DFT results

LaMgPdZn2 (space group Imm2) was studied in r2SCAN meta-GGA, where its n(La 5d) per atom summed over filled states equals 2.5, its centre of gravity of the occupied La 5d states with respect to the Fermi energy equals -2.11 eV, its n(La 4f) per atom summed over filled states equals 0.2, its centre of gravity of the occupied La 4f states with respect to the Fermi energy equals -1.67 eV, its n(Pd 4d) per atom summed over filled states equals 9.4 and its centre of gravity of the occupied Pd 4d states with respect to the Fermi energy equals -3.35 eV.
Zr3Tc (space group Immm) was studied in r2SCAN meta-GGA, where its n(Zr 4d) per atom summed over filled states equals 3.0, its centre of gravity of the occupied Zr 4d states with respect to the Fermi energy equals -1.77 eV, its n(Tc 4d) per atom summed over filled states equals 6.3 and its centre of gravity of the occupied Tc 4d states with respect to the Fermi energy equals -1.97 eV.